OFR2 run on AuNi3Zr8 (space group C222), substitutional Pt on the Ni site (site 1 of 3), 1 in 9 finished: density of electronic states g(E) within roughly 0.4 eV on either side of the Fermi level = 1.204 states/eV per atom
PBEsol run on NbCu3S2Te2 (space group Cmm2), substitutional Cl on the Te site, 1 in 8 finished: calculated largest spacing between adjacent energy levels near the Fermi level = 0.951 eV, calculated energy gap between occupied and unoccupied states = 0.000 eV